Calculated properties

[r2SCAN] Cd2ZnTe3 (Pm): lattice parameter along the a axis = 7.860 Å, cell length b = 4.524 Å, c-axis length = 11.10 Å
[PBEsol] spinel zinc cobaltite, neutral V_Zn defect, supercell size: 28 atoms: total spin moment m_s of the cell = 2.003 μB, maximum local spin moment = 0.250 μB
[vdW-DF3-opt1] L12 TiPd3, Au_Ti defect, on 1 of 8 sublattice sites (remark: doubtful): average DOS within approximately ±0.4 eV of the Fermi level = 0.441 states/eV per atom
[r2SCAN-L] 1T-PtSe2 (P-3m1), Sb substituting for Pt, 1 in 9: average DOS within approximately ±0.4 eV of the Fermi level = 0.272 states/eV per atom